bare W(110), reaction HfCp2Cl2 → Hf(C5H5)2Cl* + Cl* (HfCp2Cl2 = dichlorobis(cyclopentadienyl)hafnium) at a full inhibitor layer of butanethiol (bound by BuSH → C4H9S* + ½ H2; 6.1 per nm²), less one molecule per cell,, 1.48 nm² cell, gas at 10 Pa
functional: transition-state theory on rev-vdW-DF2//r2SCAN+rVV10
remark: not checked against measurements; a product has no bond to the surface, and might desorb; from a constrained structure, not a true saddle; its electronic state is in doubt; the reference layer relaxed to a lower form; with estimated vibrations
log10 of the reverse rate constant in s⁻¹ (250 °C): 9.0

clean (100)-oriented TiN surface, reaction C6H18NSi2* → CH3* + C5H15NSi2* at a full inhibitor layer of hexamethyldisilazane (bound by SiMe3(NHSiMe3) → Si2C6H18N* + ½ H2; 1.7 per nm²), 1.78 nm² surface unit cell
functional: transition-state theory on optB88-vdW//r2SCAN+rVV10
remark: r2SCAN+rVV10 missed its lab check on layers' densities and losses; an unconfirmed saddle; the products may lie far above their lowest places; the saddle may be that of another motion; with estimated vibrations
log10 of the reverse rate constant in s⁻¹ (250 °C): 6.2